Calculated properties

formula & case & theory & remark & integrated IR absorption intensity per cell, polarised along the surface normal [km/mol] \\
\hline
otherwise H-covered Si(001)-2×1 & band of the antisymmetric deformation of CH3 bonded to Si (2 modes per cell) at the reacting site after the step SiH3CH3(g) → SiH2CH3* + H* (at the two atoms of one dimer (bare Ge and bare Ge)), 2.4 nm² cell & r²SCAN+rVV10 & not checked against measurements; the product may have lower forms & 5.8 \\